Computed values

[PBEsol ΔSCF on r2SCAN+rVV10 geometries] bare Ru(0001), surface Ru atom (bonded to 9 Ru, and to C of the adsorbate; 0.1 Å above the adsorbate-free surface's top heavy atom; one of 2 alike) beside the adsorbed product of the step ZnEt* → Zn* + Et* (earlier: ZnEt2 dissociates at its bond to Et), coverage 0.99 per nm² (remark: its lab check passed, but had no case like this; the product may have lower forms): Ru 3d5/2 binding energy (referenced to the Fermi level, calibrated to one measured line) = 279.79 eV, Ru 3d5/2 CLS relative to the substrate component = -0.20 eV